According to rev-vdW-DF2, the band of the Si-O stretch of OH bonded to Si (mixed with the bend of OH bonded to Si; motion of the slab's own bonds; the lower in wavenumber of 2 such; 3 modes per cell) at the reacting site before the step Al-O-H* + HfCl4 → Al-O-HfCl3* + HCl (earlier: AlMe3 monomer binds at O-H and loses Me as CH4, then H2O replaces the grafted group's Me with OH, releasing CH4 (twice)) on (101)-oriented alpha-cristobalite SiO2 with 4.9 Q3 Si-OH surface sites per nm² (A_cell = 1.6 nm²) (remark: such values missed their lab check in r2SCAN+rVV10) has an intensity-weighted average harmonic wavenumber of 890 1/cm.